First-principles data

1. Al<sub>2</sub>Ru (I4/mmm, no. 139), Pd replacing Al (PdAl), 25% Pd doping: revM06 calculated HOMO-LUMO gap 0.000 eV
2. ordered YSc<sub>1.5</sub>Ga<sub>0.5</sub>N<sub>3</sub> (C2/m, no. 12), Zr replacing Sc (ZrSc) (site 1 of 2), 16.7% Zr doping: N12 calculated HOMO-LUMO gap 0.000 eV
3. La<sub>2</sub>NaNbO<sub>6</sub> (R3, no. 146), Ce replacing La (CeLa) (site 2 of 2), substitution level 1/6: HSE12 calculated HOMO-LUMO gap 4.254 eV, net spin magnetization integrated over the cell 1 Bohr magnetons, max. atomic spin moment m<sub>s</sub> 0.943 Bohr magnetons
4. AuGaTe<sub>2</sub> (I-42d, no. 122), Hg replacing Ga (HgGa), substitution level 1/8: HSE06 hybrid DFT calculated HOMO-LUMO gap 0.000 eV
5. ordered K<sub>0.5</sub>Na<sub>0.5</sub>CdSb (P-3m1, no. 164), Ba replacing K (BaK), substitution level 1/4: optB88-vdW calculated HOMO-LUMO gap 0.000 eV
6. LaPtSb (P6<sub>3</sub>/mmc, no. 194), Bi replacing Sb (BiSb), substitution level 1/8: mBEEF calculated HOMO-LUMO gap 0.000 eV
7. ordered Mg<sub>0.125</sub>Zn<sub>0.875</sub>O (R3m, no. 160), Co replacing Zn (CoZn) (site 4 of 7), substitution level 1/21: HSE06 hybrid DFT calculated HOMO-LUMO gap 2.090 eV, net spin magnetization integrated over the cell 3 Bohr magnetons, max. atomic spin moment m<sub>s</sub> 2.659 Bohr magnetons
8. Te (P3<sub>1</sub>21, no. 152), In at a substitutional site (InTe), substitution level 1/27: DFT (PBEsol) calculated HOMO-LUMO gap 0.000 eV
9. MgSnTe<sub>4</sub>Tl<sub>2</sub> (I-42m, no. 121), neutral native Sn interstitial (Sn<sub>i</sub>), periodic cell with 32 atoms: MS-B86bl calculated HOMO-LUMO gap 0.160 eV
10. Ba5Bi2O2 (P4/mmm), neutral H interstitial, 36-atom cell: r²SCAN+rVV10 calculated HOMO-LUMO gap 0.000 eV
11. Ge<sub>2</sub>Si<sub>9</sub>Sn (Cm, no. 8), neutral native Sn interstitial (Sn<sub>i</sub>), periodic cell with 36 atoms: DD-RSH-CAM calculated HOMO-LUMO gap 0.099 eV
12. CaF<sub>6</sub>InV (P312, no. 149), neutral Xe interstitial (Xe<sub>i</sub>), periodic cell with 27 atoms: HSE06 hybrid DFT calculated HOMO-LUMO gap 2.849 eV, net spin magnetization integrated over the cell 6 Bohr magnetons, max. atomic spin moment m<sub>s</sub> 1.876 Bohr magnetons